DFT results

Formula & Symmetry & Method & Remark & Result \\
\hline
monoclinic KSr$_{2}$Ni$_{2}$O$_{6}$ & C2/c & r²SCANh & - & computed lowest direct bandgap 2.09 eV; volumetric mass density 5.09 g/cm³; energy relative to competing phases 40 meV per atom \\
monoclinic NiMoO$_{3}$ & Pm & r²SCAN+U & - & maximum local magnetic moment 1.67 Bohr magnetons; saturation magnetisation μ_0M_s 0.43 T; magnitude of the spin polarization at the Fermi level 100 %; ferromagnetic stabilization energy relative to the lowest competing magnetic order -36 meV per magnetic atom \\
GaCoSb2 & P1 & r²SCAN+rVV10 & the magnetic order is undecided & maximum local magnetic moment 0.43 Bohr magnetons; saturation magnetisation μ_0M_s 0.01 T; magnitude of the spin polarization at the Fermi level 25 %; ferromagnetic stabilization energy relative to the lowest competing magnetic order 0.0 meV per magnetic atom \\
ZnAl2Se4 & P-42c & diffusion Monte Carlo on cohesion (with LDA's fixed nodes) & - & DMC cohesive energy 3.52 eV/atom \\